Computed values

low-density a-InGaZnO₄ (ρ = 4.75 g/cm³), In atom (bonded to 5 O; to 6 O without the defect; 2.56 Å from the defect) at an O vacancy holding two H (charge +2; as one H on metal and a hydroxyl; the missing O was bonded to 2 In, 1 Ga and 1 Zn; nearest metals Ga at 1.9 Å, In at 2.2 Å, In at 2.6 Å, Zn at 2.6 Å and Zn at 3.5 Å)
functional: DFT-r2SCAN
remark: not checked against measurements; a learned potential made the glass; without the cell's charged background, about 0.2 eV higher per unit of positive charge; with the core hole its sign may differ
initial-state contribution to the In 1s binding energy shift from the average over In atoms in the defect-free film: 0.83 eV
initial-state chemical shift of the In 1s XPS binding energy from the same atom's defect-free value: 1.01 eV